DFT results

## W(110) with 0.5 ML O in threefold hollows, (2×1), recoil ejection of W from the surface, kick along the outward normal to the W atom, which has 10 W-W and 1 W-O bonds to the surface and lies 1.20 Å below the highest atom, 1.13 nm² cell at 0 K, one trajectory after a recoil of 11.22 eV
r2SCAN molecular dynamics results
restoring force on the tungsten atom at t = 162.68 fs: 1.25 eV/Å
restoring force on the tungsten atom at t = 210.68 fs: 0.59 eV/Å
restoring force on the tungsten atom at t = 270.68 fs: 0.24 eV/Å